Simulation summary

1. YWO4 [Cmmm], neutral W-on-Y antisite, 24-atom cell: r²SCAN average outward movement of the atoms coordinating the defect site -0.239 Å, maximum host-atom displacement 0.297 Å
2. Ca5Ag2Al [Fmmm], neutral Ag-on-Al antisite, 32-atom cell: r²SCAN average outward movement of the atoms coordinating the defect site 0.001 Å, maximum host-atom displacement 0.093 Å
3. Mn$_{3}$Sn$_{2}$S$_{2}$ [R-3m], neutral vacant S site, supercell of 28 atoms: PBEsol average outward movement of the atoms coordinating the defect site -0.029 Å, maximum host-atom displacement 0.147 Å
4. HfTiV$_{8}$Si$_{6}$ [C2], neutral vacant Si site (10-fold site), supercell of 32 atoms: r²SCAN average outward movement of the atoms coordinating the defect site -0.060 Å, maximum host-atom displacement 0.091 Å
5. MgCd$_{6}$S$_{3}$Te$_{4}$ [R3m], neutral vacant Cd site (site 3 of 6), supercell of 42 atoms: r²SCAN average outward movement of the atoms coordinating the defect site -0.271 Å, maximum host-atom displacement 0.325 Å
6. In$_{2}$GaAlSb$_{4}$ [Pm], neutral vacant Al site (site 1 of 2), supercell of 32 atoms: r²SCAN average outward movement of the atoms coordinating the defect site -0.186 Å, maximum host-atom displacement 0.528 Å
7. MgTi2Pd4Zn [R-3m], neutral Pd vacancy (8-fold site), 32-atom cell: r²SCAN average outward movement of the atoms coordinating the defect site -0.061 Å, maximum host-atom displacement 0.124 Å
8. Sc$_{2}$Co$_{3}$Si [P6$_{3}$/mmc], neutral vacant Sc site, supercell of 36 atoms: r²SCAN average outward movement of the atoms coordinating the defect site -0.045 Å, maximum host-atom displacement 0.753 Å
9. LaAgOSe [P4/nmm], neutral vacant Se site, supercell of 32 atoms: r²SCAN average outward movement of the atoms coordinating the defect site -0.247 Å, maximum host-atom displacement 0.253 Å
10. ordered In₀.₂₅Ga₀.₂₅Al₀.₅N [C2/m], neutral Ga_In, calculated in a cell of 32 atoms: r²SCAN average outward movement of the atoms coordinating the defect site -0.085 Å, maximum host-atom displacement 0.091 Å
11. Ti$_{3}$Ta$_{3}$C$_{4}$Si$_{2}$ [P-3m1], neutral vacant Ta site (6-fold site), supercell of 48 atoms: r²SCAN average outward movement of the atoms coordinating the defect site 0.067 Å, maximum host-atom displacement 0.091 Å
12. Sc2Ru12P7 [P-6], neutral Sc vacancy (15-fold site), 42-atom cell: r²SCAN average outward movement of the atoms coordinating the defect site 0.001 Å, maximum host-atom displacement 0.044 Å
13. NbSi4C5 [I-4m2], neutral Si vacancy (site 2 of 2), 50-atom cell: r²SCAN average outward movement of the atoms coordinating the defect site 0.326 Å, maximum host-atom displacement 0.500 Å
14. Pb2Sn4Se5Te [P3m1], neutral Se vacancy (site 4 of 5), 36-atom cell: r²SCAN average outward movement of the atoms coordinating the defect site -0.142 Å, maximum host-atom displacement 0.400 Å
15. LiTiNO [Pmmn], neutral vacant O site, supercell of 32 atoms: r²SCAN average outward movement of the atoms coordinating the defect site 0.140 Å, maximum host-atom displacement 0.166 Å
16. NpPd5Al2 [Fmmm], neutral Pd vacancy (12-fold site), 32-atom cell: PBEsol average outward movement of the atoms coordinating the defect site -0.012 Å, maximum host-atom displacement 0.050 Å
17. Cu2Sb-type MnAlGe, neutral Al-on-Ge antisite defect, supercell of 24 atoms: r²SCAN average outward movement of the atoms coordinating the defect site -0.003 Å, maximum host-atom displacement 0.037 Å
18. CdSn$_{2}$I$_{6}$ [C2/m], neutral vacant I site (next to 2 Cd and 1 Sn), supercell of 27 atoms: rVV10 average outward movement of the atoms coordinating the defect site 0.048 Å, maximum host-atom displacement 0.418 Å
19. Sr$_{3}$PbTe$_{4}$ [P4/mmm], neutral Sr-on-Pb antisite defect, supercell of 32 atoms: r²SCAN average outward movement of the atoms coordinating the defect site 0.025 Å, maximum host-atom displacement 0.025 Å
20. Ge$_{5}$Si$_{4}$C [Cm], neutral vacant Si site (site 3 of 4), supercell of 30 atoms: r²SCAN average outward movement of the atoms coordinating the defect site 0.448 Å, maximum host-atom displacement 0.777 Å
21. Ga$_{8}$Te$_{3}$SeS$_{4}$ [P1], neutral Se-on-Te antisite defect (site 1 of 3), supercell of 32 atoms: r2SCAN+D3(BJ) average outward movement of the atoms coordinating the defect site -0.045 Å, maximum host-atom displacement 0.071 Å
22. RhCo$_{2}$Pt [P4/mmm], neutral vacant Rh site, supercell of 32 atoms: r²SCAN average outward movement of the atoms coordinating the defect site -0.035 Å, maximum host-atom displacement 0.096 Å
23. NbRu$_{3}$Co$_{2}$Al$_{4}$ [P4mm], neutral vacant Ru site (next to 8 Al, 1 Co and 5 Ru), supercell of 40 atoms: r²SCAN average outward movement of the atoms coordinating the defect site -0.003 Å, maximum host-atom displacement 0.021 Å
24. Zn7S4Se3 [Cm], neutral S vacancy (site 1 of 4), 28-atom cell: HSE06 average outward movement of the atoms coordinating the defect site -0.203 Å, maximum host-atom displacement 0.553 Å